Calculated properties

Within DFT (r2SCAN), the (100) surface of SrZn₂Al₂ in I4/mmm (4.2 Å film) is found to have a surface energy of 1.04 J/m2. AgC₂O₂ in P2₁/c was studied in DFT (PBEsol), where its static permittivity equals 7.0. A neutral indium-on-platinum antisite defect (InPt) in Mg₃RhPt₂In₃ in P31m (54-atom cell) was studied in HSE12s, where its density of states within about 0.4 eV of the Fermi level equals 0.330 states/eV per atom. Within MS0, the (11-20) surface of TiRu3Al2 in P-3m1 (8.5 Å film) (remark: doubtful: it includes the strain energy of another functional's geometry) is found to have a surface energy of 2.66 J/m2. Zinc-site silicon (SiZn) in ZnGeO₃ ilmenite (1 in 8) was studied in hybrid DFT (HSE06), where its lattice constant a equals 4.950 Å, its lattice constant c equals 14.38 Å, its mean distance from the doped site to its 3 nearest neighbours equals 1.806 Å and its change in volume per atom equals 2.904 %. ordered WSe₀.₂₅S₀.₅Te₁.₂₅ in Cm was studied in r2SCAN+rVV10, where its density equals 8.913 g/cm³, its mean distance to the nearest neighbour equals 2.550 Å, its lattice constant a equals 28.54 Å, its lattice constant b equals 3.418 Å, its lattice constant c equals 5.906 Å and its β of the conventional cell equals 101.2 °. Arsenic-site germanium (GeAs) in Cs₂SrCdAs₂ in P4̄m2 (1 in 16) was studied in r2SCAN+rVV10, where its net spin moment of the cell equals 1 μB and its largest spin moment on one atom equals 0.484 μB. Within DFT (r2SCAN), the (001) surface of BaAsF in Cmcm (10.7 Å film) is found to have a density of states within about 0.2 eV of the Fermi level of 0.170 states/eV per atom. Within DFT (r2SCAN), antimony-site phosphorus (PSb) (site 3 of 4) in ordered Ga₀.₂Al₀.₈As₀.₂Sb₀.₈ in R3m (1 in 28) is found to have a substitution energy of -0.73 eV. Silicon-site arsenic (AsSi) in wurtz-stannite MgCu₂SiS₄ (1 in 4) was studied in DFT (r2SCAN), where its lattice constant a equals 7.565 Å, its lattice constant b equals 6.456 Å, its lattice constant c equals 6.209 Å, its mean distance from the doped site to its 4 nearest neighbours equals 2.359 Å and its change in volume per atom equals 2.089 %. The (010) surface of PdNiSn₄ in P2₁/c (13.9 Å film) was studied in HSE03 (remark: doubtful), where its density of states within about 0.2 eV of the Fermi level equals 0.288 states/eV per atom. Within vdW-DF3-opt1, LaAuZnAs₂ in P3m1 is found to have a computed band gap of 0.00 eV. The (111) surface of Y6Al2N in Fm-3m (21.9 Å film) was studied in hybrid DFT (HSE06), where its computed band gap equals 0.00 eV. BaHfAs₂O₈ in P3̄ was studied in vdW-DF2 (remark: doubtful: it includes the strain energy of another functional's geometry), where its energy of formation equals -2.17 eV/atom. Ti₅InBi₂ in I4/mcm was studied in DFT (PBEsol), where its bulk modulus equals 113 GPa. Within DFT (r2SCAN), TiMn₃Co₄ in Im3̄m (remark: doubtful) is found to have a volume of 12.0 Å³/atom.